Relaxed structures from a DFT study of interstitial H near the interface of Al2O3 on Si(001)

They can include metastable forms and reference structures, such as a clean host or a free molecule. Learned potentials proposed many of the starting structures, and made any amorphous part.

A periodic cell (Al108H9O186Si208, net moment 1 μB), relaxed in HSE06:
511
Lattice="10.8885 10.8885 0 -10.8885 10.8885 0 0.0498 0.3116 31.9149" pbc="T T T"
O 1.415 4.233 0.083
O -6.873 7.095 0.125
O 4.01 7.095 0.124
O 1.418 15.12 0.081
Si 0.213 5.295 0.544
Si -5.799 5.926 0.538
Si 5.088 5.93 0.538
Si -4.892 10.428 0.509
Si 5.993 10.431 0.505
Si 0.216 16.184 0.54
Si -2.524 2.587 0.552
Si -2.521 13.476 0.553
Si -0.203 0.463 0.684
Si 2.534 3.188 0.723
Si -7.868 8.251 0.728
Si 3.018 8.251 0.728
Si -3.166 8.773 0.667
Si 7.72 8.776 0.661
Si -0.201 11.349 0.684
Si 2.536 14.075 0.724
Si 1.36 6.964 1.817
Si 6.779 6.986 1.846
Si -4.025 12.233 1.839
Si 6.861 12.233 1.839
Si 1.362 17.852 1.814
Si -1.348 4.176 1.889
Si -4.107 6.983 1.85
Si -1.407 9.717 1.893
Si 9.48 9.719 1.889
Si -1.346 15.066 1.887
Si 1.407 1.557 1.986
Si 4.089 4.349 1.984
Si -6.595 9.677 2.004
Si 4.292 9.678 2.002
Si 1.408 12.444 1.986
Si 4.089 15.237 1.986
Si -2.707 5.603 3.175
Si 0.02 8.327 3.182
Si -8.06 11.048 3.243
Si 2.828 11.046 3.243
Si -5.384 13.735 3.15
Si 5.505 13.735 3.152
Si -2.71 16.493 3.168
Si 0.019 19.218 3.175
Si -0.016 2.869 3.337
Si 2.692 5.667 3.317
Si -0.016 13.757 3.336
Si 2.691 16.556 3.316
Si -5.365 8.276 3.383
Si 5.523 8.277 3.381
Si -2.696 11.04 3.357
Si 8.193 11.039 3.355
Si -4.051 4.226 4.548
Si -4.052 15.115 4.544
Si 1.365 4.26 4.648
Si -1.349 6.972 4.564
Si -9.485 9.683 4.554
Si 1.404 9.682 4.558
Si -6.747 12.439 4.596
Si 4.142 12.437 4.596
Si 1.364 15.148 4.646
Si -1.353 17.864 4.551
Si -1.343 1.514 4.694
Si -6.803 6.969 4.679
Si 4.087 6.969 4.678
Si -4.023 9.655 4.707
Si 6.865 9.654 4.705
Si -1.343 12.404 4.694
Si 0.058 0.136 5.966
Si -2.715 2.906 5.987
Si 2.757 2.887 5.966
Si -5.413 5.571 5.952
Si 0.005 5.629 5.975
Si 5.477 5.571 5.951
Si -2.658 8.297 6.016
Si 2.733 8.349 5.988
Si 8.231 8.296 6.01
Si -8.158 8.35 5.985
Si 0.058 11.026 5.967
Si -5.416 11.064 5.987
Si 5.475 11.06 5.986
Si -2.716 13.797 5.984
Si 2.756 13.774 5.963
Si -0.003 16.524 5.96
Si 1.401 1.512 7.328
Si 4.118 4.239 7.323
Si -1.345 4.262 7.339
Si -4.058 6.936 7.331
Si 6.834 6.936 7.329
Si 1.381 6.98 7.341
Si -6.791 9.703 7.338
Si -1.296 9.682 7.34
Si 4.1 9.701 7.34
Si 9.592 9.679 7.337
Si 1.4 12.402 7.328
Si 4.114 15.126 7.321
Si -1.346 15.159 7.329
Si 1.368 17.871 7.329
Si -4.059 12.425 7.35
Si 6.83 12.42 7.351
Si 0.021 2.876 8.68
Si -2.696 5.606 8.711
Si 2.765 5.606 8.677
Si -5.42 8.325 8.677
Si 0.042 8.341 8.712
Si 5.476 8.323 8.678
Si -8.147 11.045 8.709
Si 2.743 11.044 8.707
Si 8.222 11.046 8.683
Si -2.669 11.053 8.681
Si -5.427 13.786 8.699
Si 0.019 13.778 8.668
Si 5.459 13.782 8.694
Si -2.694 16.496 8.711
Si 2.745 16.494 8.659
Si 0.038 19.229 8.711
Si 1.393 4.242 10.021
Si -6.794 6.96 10.027
Si -1.339 6.999 10.045
Si -4.033 9.683 10.028
Si 6.859 9.68 10.032
Si -6.78 12.411 10.036
Si 4.106 12.412 10.035
Si 1.388 15.134 10.021
Si -1.336 17.884 10.049
Si -1.331 1.519 10.074
Si -4.063 4.244 10.052
Si 4.128 6.958 10.052
Si -9.51 9.694 10.087
Si 1.381 9.696 10.086
Si -1.332 12.43 10.057
Si -4.054 15.133 10.06
Si -2.727 2.872 11.421
Si 2.732 2.862 11.383
Si -5.407 5.632 11.388
Si 0.033 5.627 11.354
Si 5.525 5.631 11.431
Si -8.145 8.309 11.408
Si -2.692 8.339 11.432
Si 2.757 8.312 11.406
Si 8.202 8.336 11.438
Si -5.377 11.077 11.362
Si 0.01 11.072 11.44
Si 5.513 11.078 11.358
Si -2.724 13.762 11.431
Si 2.728 13.751 11.382
Si 0.032 16.514 11.364
Si 0.015 0.159 11.47
Si -1.361 4.302 12.682
Si -6.725 9.699 12.661
Si 4.177 9.698 12.664
Si -6.733 15.081 12.679
Si 4.145 15.086 12.674
Si -1.36 15.19 12.698
Si 1.39 1.537 12.809
Si 1.386 6.938 12.758
Si -4.052 6.984 12.791
Si -1.379 9.728 12.814
Si 9.514 9.698 12.846
Si -4.065 12.386 12.83
Si 1.387 12.423 12.8
Si 6.82 12.392 12.824
Si 1.369 17.836 12.772
Si -3.995 17.866 12.848
Si 2.824 5.529 14
Si 2.855 11.011 14.048
Si 2.807 16.417 13.997
Si -0.071 2.958 14.053
Si -2.706 5.579 14.123
Si -5.386 8.433 14.09
Si 0.023 8.352 14.083
Si 5.519 8.435 14.099
Si -8.042 11.007 14.056
Si -0.064 13.841 14.055
Si -5.446 13.775 14.159
Si 5.439 13.777 14.153
Si -2.619 16.471 14.221
Si -0.017 19.179 14.162
Si -2.753 11.043 14.275
Si 8.141 11.054 14.264
Si -6.753 6.976 15.248
Si 1.461 4.168 15.338
Si 4.152 6.973 15.257
Si -1.689 7.332 15.275
Si -9.449 9.679 15.362
Si 1.449 9.691 15.357
Si 1.431 15.087 15.353
Si -1.398 1.665 15.514
Si -6.807 12.396 15.542
Si 4.097 12.384 15.541
Si -1.408 12.555 15.517
Si -4.06 15.099 15.528
Si 6.825 15.104 15.519
Si -4.192 9.736 15.705
Si 6.766 9.7 15.704
Si -1.293 17.838 15.675
Si 0.452 0.605 16.409
Si 0.456 11.505 16.392
H -0.77 6.158 16.527
Si -5.21 5.915 16.633
Si 2.665 8.133 16.601
Si -8.739 13.165 16.573
Si 2.149 13.182 16.555
Si 2.67 19.025 16.616
Si 5.696 5.917 16.65
Si 0.637 5.693 16.85
Si 0.515 16.698 16.757
Si 7.977 8.117 17.016
Si -3.02 8.183 17.016
Si -2.949 13.627 17.045
Si 7.958 13.634 17.031
O 1.526 7.035 17.102
Si 5.6 11.343 17.075
Si -5.328 11.363 17.086
O 1.56 17.915 17.148
O -4.061 6.926 17.282
O -4.041 17.822 17.281
O -3.937 12.284 17.504
O 6.972 12.289 17.495
H 0.14 0.311 17.836
H 4.92 5.37 17.781
O -7.295 8.703 17.798
O 3.577 8.684 17.799
H 0.161 11.198 17.822
H 4.904 16.238 17.754
O -8.668 13.218 18.238
O 2.172 13.243 18.217
O 0.441 15.933 18.206
O 0.591 4.982 18.299
O -2.376 8.755 18.375
O 8.529 8.767 18.38
O -2.597 3.358 18.461
O -2.635 14.236 18.481
O -5.699 11.277 18.726
O 5.204 11.279 18.71
Al 1.062 14.51 19.245
Al 1.172 3.576 19.326
O -9.375 10.011 19.29
O 1.492 10.02 19.291
Al -9.243 11.715 19.299
Al 1.604 11.733 19.279
Al -3.859 11.773 19.395
Al 7.042 11.784 19.393
Al -7.155 8.263 19.457
Al 3.735 8.259 19.458
O -5.455 7.603 19.62
O 5.428 7.594 19.639
O -2.102 11.487 19.598
O 8.799 11.501 19.6
O 2.5 15.547 19.604
O 0.388 2.024 19.71
O 2.59 4.632 19.672
O 0.341 12.935 19.68
Al 1.214 6.002 19.837
O 5.41 15.59 19.824
Al 1.166 16.927 19.754
O -2.961 5.607 19.868
Al -2.242 9.629 19.921
Al 8.659 9.636 19.923
O -5.387 15.553 19.857
O -2.945 16.503 19.869
O 2.264 7.456 20.015
O 2.255 18.351 20.003
Al -3.233 3.77 20.141
Al -4.625 6.145 20.05
O -0.17 7.154 20.124
Al -4.597 17.046 20.069
O -0.186 18.088 20.104
Al -3.297 14.665 20.153
O -3.983 10.157 20.298
O 6.92 10.169 20.288
O -4.305 13.152 20.339
O 6.594 13.187 20.304
Al 0.861 8.76 20.357
Al -6.414 11.094 20.419
Al 4.451 11.115 20.39
Al 0.866 19.656 20.362
O -7.962 11.931 20.518
O 2.901 11.945 20.486
Al -1.034 1.592 20.632
Al 3.993 4.4 20.634
O 0.365 4.621 20.644
Al -1.062 12.49 20.625
Al 3.906 15.31 20.581
O 0.278 15.556 20.572
Al -1.763 6.629 20.711
O -6.592 9.4 20.693
O 4.296 9.42 20.668
Al -1.753 17.517 20.713
O -0.72 9.595 20.8
O -0.71 20.51 20.806
Al -4.858 8.711 20.97
Al 6.027 8.743 20.954
O -2.808 8.099 21.082
O -2.807 18.994 21.078
O -1.804 3.123 21.153
O -1.829 14.014 21.158
O 4.147 13.913 21.627
O -6.715 13.891 21.672
O -4.765 6.597 21.799
O 6.138 6.576 21.818
O -5.649 11.595 21.95
O 5.243 11.618 21.904
O 3.455 5.469 22.046
O -0.276 11.799 22.03
Al 2.825 12.783 22.048
O 3.418 16.373 22.015
O -0.266 0.915 22.052
O 1.38 9.186 22.113
Al -8.028 12.747 22.091
Al -5.008 13.356 22.097
Al 5.866 13.383 22.056
O -3.948 14.92 22.078
O 6.947 14.935 22.052
Al -0.449 15.318 22.14
O 1.382 20.076 22.117
Al -0.438 4.439 22.175
O -1.782 5.683 22.233
O -1.793 16.575 22.24
O 1.583 3.063 22.435
O 1.545 13.99 22.375
Al -0.243 10.017 22.511
Al -0.237 20.909 22.522
O -4.656 9.121 22.739
O 6.219 9.136 22.721
Al 4.688 6.458 22.788
Al 4.665 17.345 22.757
Al -2.675 8.427 22.89
Al 8.21 8.435 22.883
Al -4.208 10.91 22.928
Al 6.674 10.927 22.904
O -3.503 12.536 22.931
O 7.375 12.551 22.9
Al -2.547 3.108 22.96
Al 2.204 4.614 22.996
Al -2.546 13.993 22.97
Al 2.18 15.52 22.978
Al -3.66 5.561 23.104
O 0.751 5.584 23.081
Al -3.644 16.449 23.109
O 0.727 16.479 23.053
O -0.884 8.284 23.181
O -0.889 19.18 23.177
O -6.895 7.96 23.255
O 3.996 7.959 23.259
O -2.525 10.197 23.255
O 8.35 10.205 23.255
O -8.69 11.712 23.336
O 2.181 11.761 23.313
O -0.8 3.154 23.436
Al -8.454 8.757 23.414
Al 2.436 8.756 23.409
O -0.8 14.04 23.426
Al 0.455 1.79 23.506
Al 0.442 12.679 23.491
Al 0.023 17.868 23.943
Al 0.034 6.98 23.953
O -3.221 7.132 23.961
O -5.57 13.602 23.998
O 5.303 13.613 23.965
O -5.374 16.447 24.023
O 5.495 16.445 23.99
O -3.224 18.034 23.96
O -0.129 10.806 24.236
O -0.136 21.692 24.247
O -2.91 4.339 24.302
Al -5.899 9.156 24.286
Al 4.986 9.175 24.274
O -2.902 15.227 24.311
O 2.994 15.022 24.441
O 3.015 4.134 24.466
O -5.15 10.803 24.51
O 5.736 10.822 24.486
O 1.479 7.832 24.578
O 1.474 18.712 24.572
O 3.209 9.749 24.713
Al -6.108 15.078 24.73
Al 4.758 15.081 24.707
O -7.681 9.713 24.757
Al -1.739 10.464 24.839
Al 9.14 10.468 24.838
Al -8.73 11.309 25.096
Al 2.152 11.32 25.073
Al -5.792 12.29 25.11
Al 5.089 12.305 25.085
O 1.069 2.038 25.286
O 1.057 12.93 25.279
O -0.61 6.141 25.363
O -0.611 17.034 25.36
Al -1.999 5.054 25.591
Al 7.407 7.675 25.646
O -5.164 8.27 25.647
O 5.719 8.291 25.643
Al -1.997 15.949 25.596
Al -3.474 7.667 25.651
O -2.317 9.028 25.697
O 8.564 9.034 25.7
O -7.425 12.435 25.691
O 3.457 12.449 25.673
Al 2.338 14.021 25.846
Al 2.351 3.125 25.858
Al 2.015 8.431 26.201
O -2.335 11.466 26.191
O 8.547 11.474 26.188
Al 2.026 19.326 26.188
O -3.147 6.087 26.443
O -9.44 10.216 26.447
O 1.454 10.215 26.438
O -3.15 16.984 26.441
O -6.362 15.22 26.503
O 4.514 15.222 26.482
O 1.868 4.874 26.62
O -5.002 12.878 26.587
O 5.881 12.888 26.566
O 1.864 15.767 26.602
O -1.004 4.214 26.811
O 3.484 7.426 26.756
O -1.003 15.109 26.814
O 3.488 18.311 26.756
Al 0.291 5.739 26.927
Al 0.294 16.636 26.922
Al 3.429 5.693 27.07
Al 3.42 16.581 27.062
O 0.814 7.513 27.185
Al -3.517 12.242 27.197
Al 7.361 12.246 27.186
O 0.822 18.407 27.179
Al -5.684 8.101 27.42
Al 5.205 8.107 27.419
Al -2.646 9.747 27.355
Al 8.237 9.751 27.356
O -3.623 8.279 27.665
O 7.258 8.283 27.67
Al 0.427 10.857 27.747
Al -6.135 13.744 27.702
Al 4.747 13.747 27.685
O -8.11 13.751 27.722
O 2.771 13.754 27.714
Al -10.466 10.857 27.753
O -0.936 9.72 27.943
O -0.942 20.611 27.945
Al -1.209 2.976 27.997
Al -1.202 13.868 27.997
Al -3.258 6.582 28.167
O -3.814 10.873 28.235
O 7.064 10.878 28.227
O -2.91 13.531 28.177
O 7.971 13.53 28.173
Al -3.257 17.474 28.164
O -0.262 1.52 28.333
O -5.214 6.536 28.265
O 5.668 6.535 28.259
O -0.257 12.409 28.329
O -6.179 9.418 28.379
O 4.703 9.418 28.383
O -1.442 6.888 28.535
Al -0.236 8.132 28.479
O -1.437 17.777 28.525
Al -0.233 19.024 28.471
O 0.516 5.231 28.689
O 0.522 16.122 28.685
Al 1.918 4.198 28.792
O 3.341 5.267 28.842
O -6.438 12.235 28.802
O 4.448 12.238 28.787
Al 1.919 15.084 28.796
O 3.341 16.153 28.834
O 1.809 10.948 28.941
O -9.081 10.951 28.945
Al -8.167 12.432 28.96
Al 2.72 12.432 28.95
O -5.262 14.662 28.971
O 5.622 14.662 28.959
Al -5.417 10.74 29.135
Al 5.466 10.744 29.131
O -2.914 5.222 29.29
O -2.91 16.115 29.287
Al 5.02 5.396 29.422
Al 5.018 16.283 29.419
Al -3.577 14.526 29.534
Al 7.306 14.522 29.531
Al -1.066 5.41 29.623
Al -1.061 16.302 29.618
O -0.984 3.512 29.681
O -0.976 14.402 29.68
O 1.656 2.717 29.858
O 0.562 8.608 29.876
O 1.66 13.603 29.858
O 0.56 19.499 29.872
Al -0.016 2.089 30.172
Al -0.014 12.977 30.172
Al -9.489 9.956 30.386
Al 1.401 9.956 30.384
O 5.706 10.907 30.849
O -5.177 10.899 30.853
O -10.484 11.345 31.042
O 0.405 11.344 31.04
O -5.369 16.464 31.041
O 5.513 16.457 31.041
O -0.605 6.009 31.178
H -2.692 8.707 31.201
H 8.194 8.709 31.196
O -3.345 14.06 31.16
O 7.538 14.057 31.158
O -0.6 16.899 31.174
O -8.287 9.615 31.52
O 2.6 9.617 31.522
H -7.511 13.749 31.554
H 3.38 13.748 31.555
O -1.101 2.006 31.891
O -1.099 12.892 31.891
